AlB2P3 (P3m1), -0.5% uniaxial strain along [0001]
functional: DFT-PBE
average lateral strain: 0.073 %

La2Au4AgPb (R-3m)
functional: PW91
density of states within about 0.2 eV of the Fermi energy: 0.401 states/eV per atom

Se (Pmma)
functional: DFT-PBEsol
d_max from Se to its first coordination shell: 3.003 angstrom

CdCl2-type NiCl2 (No. 166)
functional: rev-vdW-DF2
directionally averaged hole effective mass (harmonic mean): 1.244 m₀
maximum atom-resolved spin moment: 1.422 μ_B
experimental value: ordered moment = 2.11 μB (CdCl2 type, for Ni)

YN (No. 187)
functional: DFT-PBE
formation energy per atom: -1.26 eV atom⁻¹
experimental value: YN (fcc, Fm-3m): formation enthalpy = -71.5 kcal/mol (298 K)

W2SSe3 (P3m1), +0.75% biaxial strain in the (0001) plane
functional: PBE+D3(BJ)
lowest optical phonon frequency at Γ (imaginary shown as negative): 26.79 cm⁻¹

Ni4MnCu3 (No. 139)
functional: DFT-PBEsol
density of states within about 0.2 eV of the Fermi energy: 0.956 states/eV per atom
spin polarization near the Fermi level: -23.21 %
maximum atom-resolved spin moment: 3.266 μ_B

ordered Ba0.25Ca0.75O (No. 12)
functional: DFT-PBEsol
volume: 15.4 Å³ per atom

SrTiO3 (No. 194), +2.4% equibiaxial strain in (0001)
functional: DFT-PBEsol
ΔE vs. the undeformed cell: 13.03 meV atom⁻¹
half-trace of the in-plane stress tensor (compression negative): 6.938 GPa

TaTi2VSi4 (No. 25)
functional: DFT-PBE
density of states within about 0.2 eV of the Fermi energy: 0.580 states/eV per atom

Ag2Cu3 (R-3m)
functional: MACE-MPA-0 (machine-learned potential)
formation energy per atom: 0.10 eV atom⁻¹

MgZn4O5 (R-3m)
functional: rigid-ion Morse (force field)
c44: 106.1 GPa
VRH Poisson's ratio: 0.251
longitudinal sound velocity vl (polycrystalline): 7.089 km s⁻¹
transverse sound velocity vt of the polycrystalline aggregate: 4.086 km s⁻¹
Debye temperature from elastic constants: 646.0 K

NaBiS2 (No. 166), -0.8% equibiaxial strain in (0001)
functional: DFT-PBEsol
remark: without LO-TO splitting
highest-frequency Γ mode without LO–TO splitting: 257 cm⁻¹

C, 2D form, -1.2% in-plane biaxial strain
functional: DFT-PBEsol
remark: doubtful
work function φ: 4.21 eV

MgLu4Ni (F-43m)
functional: DFT-PBE
total magnetic moment per atom: 0.00 μ_B/atom

Al3B5As8 (No. 8)
functional: PET-MAD-S 1.6 (machine-learned potential)
bulk modulus B: 89 GPa